Computed values

Calculations on a surface Mo atom (bonded to 10 Mo, and to C, O and S of the adsorbate; 0.1 Å above the adsorbate-free surface's top heavy atom) beside intact adsorbed COS on bare Mo(110) (coverage 0.89 per nm²) with r²SCAN on r²SCAN+rVV10 geometries (remark: partly dissociated, with a bond stretched by over 18%; at best metastable, as a reacted form is lower) yield a Bader atomic charge q(Mo) in the electronic ground state of 0.40 e and a Bader charge on core-ionised Mo, counting the hole's positive charge of -0.05 e.